DFT results

O vacancy with added 2 H near the interface of amorphous SiO2 on amorphous InGaZnO4 (model 2), a-SiO2 side of interface 1, d = 5.7 Å
functional: HSE
remark: one site in one model; the passivant doesn't stay bonded at the defect; includes a wider rearrangement of the stack; its depth differs with its charge; not checked against measurements
binding energy (positive if bound) relative to 2 separate atoms of interstitial H 5.0 Å into the amorphous SiO2 (Fermi level at the VBM of amorphous InGaZnO4): -0.43 eV
binding energy (positive if bound) relative to 2 separate atoms of interstitial H 5.0 Å into the amorphous SiO2 (Fermi level at mid-gap of amorphous InGaZnO4): -0.43 eV